Computed values

* tetragonal BaNi2As2 (I4/mmm), under uniaxial strain of +1.2% in the [110] direction: DFT (PBEsol) ⟨ε_⊥⟩ -0.508 %
* Co3PtNi3 (R3m), under uniaxial strain of +2% in the [0001] direction: DFT (PBEsol) ⟨ε_⊥⟩ -0.400 %
* Al3P2As (P3m1), under uniaxial strain of +1.5% in the [0001] direction: DFT (PBEsol) ⟨ε_⊥⟩ -0.315 %
* TiMoS2Se2 (P3m1), under uniaxial strain of -1.5% in the [1-100] direction: PBE+D3(BJ) ⟨ε_⊥⟩ 0.356 %
* MnFePtNi9 (Amm2), under uniaxial strain of +4.5% in the [100] direction: DFT (PBEsol) (remark: doubtful) ⟨ε_⊥⟩ -1.517 %
* HfTaN2 (P-6m2), under uniaxial strain of +0.5% in the [0001] direction: DFT (PBEsol) ⟨ε_⊥⟩ -0.110 %
* ordered ZnS0.5Te0.5 (P3m1), under uniaxial strain of -0.75% in the [1-100] direction: DFT (PBEsol) ⟨ε_⊥⟩ 0.214 %
* In2NP (P3m1), +1.6% uniaxial strain along [1-100]: DFT (PBEsol) ⟨ε_⊥⟩ -0.519 %
* AlN (P63/mmc), -0.75% uniaxial strain along [11-20]: DFT (PBEsol) ⟨ε_⊥⟩ 0.091 %
* Cu2SiO4 (I41/amd), under uniaxial strain of +0.75% in the [001] direction: DFT (PBEsol) (remark: doubtful) ⟨ε_⊥⟩ -0.110 %
* CoNi3Si4 (R3), under uniaxial strain of +1% in the [0001] direction: DFT (PBEsol) ⟨ε_⊥⟩ -0.318 %
* Zn2SnGeO6 (R3), +1% uniaxial strain along [0001]: DFT-LDA ⟨ε_⊥⟩ -0.222 %
* ordered AlAs0.5P0.5 (P-4m2), under uniaxial strain of -1.5% in the [001] direction: DFT-LDA ⟨ε_⊥⟩ 0.514 %
* Au4MnO4 (I-42m), under uniaxial strain of +0.75% in the [001] direction: DFT (PBE) ⟨ε_⊥⟩ -0.293 %
* Sr2TiSnO6 (I4/m), +0.8% uniaxial strain along [001]: DFT (PBEsol) ⟨ε_⊥⟩ -0.239 %
* SnGe2Te3 (P-3m1), under uniaxial strain of +3% in the [11-20] direction: DFT (PBEsol) ⟨ε_⊥⟩ -0.774 %
* hexagonal BN, under uniaxial strain of -0.8% in the [1-100] direction: rVV10 ⟨ε_⊥⟩ 0.064 %
* WNbS3Te (P-6m2), under uniaxial strain of -0.8% in the [11-20] direction: PBE+D3(BJ) ⟨ε_⊥⟩ 0.183 %
* Sc2InGaO6 (R3), under uniaxial strain of -2% in the [0001] direction: DFT (PBEsol) ⟨ε_⊥⟩ 0.522 %
* ordered Na0.8Li0.2Br (I4/mmm), under uniaxial strain of -0.5% in the [001] direction: DFT (PBE) ⟨ε_⊥⟩ 0.114 %
* InAl2N3 (P3m1), +1% uniaxial strain along [11-20]: DFT (PBE) ⟨ε_⊥⟩ -0.255 %
* Mg2SnSiN4 (I-4), under uniaxial strain of -1.6% in the [001] direction: DFT (PBE) ⟨ε_⊥⟩ 0.630 %
* ZrTi2N3 (P-3m1), -0.75% uniaxial strain along [0001]: DFT (PBE) ⟨ε_⊥⟩ 0.228 %
* WSiC2 (P63mc), under uniaxial strain of -1.5% in the [11-20] direction: DFT (PBE) ⟨ε_⊥⟩ 0.347 %
* Co2Pd2SiGe (P3m1), under uniaxial strain of -0.75% in the [0001] direction: DFT (PBEsol) ⟨ε_⊥⟩ 0.228 %
* calcite-type SrCO3, under uniaxial strain of +1.5% in the [1-100] direction: r2SCAN meta-GGA ⟨ε_⊥⟩ -0.657 %
* spherocobaltite (CoCO3), under uniaxial strain of +1.5% in the [0001] direction: DFT (PBE) ⟨ε_⊥⟩ -0.314 %
* Ti2Nb2Co5Ni (P4/mmm), under uniaxial strain of -1.5% in the [110] direction: DFT (PBE) ⟨ε_⊥⟩ 0.505 %
* BiCuSeO (P4/nmm), under uniaxial strain of -0.8% in the [100] direction: DFT (PBE) (remark: doubtful) ⟨ε_⊥⟩ 0.230 %
* Fe2Co2PtNi3 (P4mm), -3% uniaxial strain along [001]: DFT (PBE) ⟨ε_⊥⟩ 1.193 %
* InGa4P3As2 (R3m), under uniaxial strain of +2% in the [0001] direction: DFT (PBE) ⟨ε_⊥⟩ -0.352 %
* Cu2Sb-type MnAlGe (P4/nmm), under uniaxial strain of -1% in the [001] direction: DFT (PBEsol) ⟨ε_⊥⟩ 0.265 %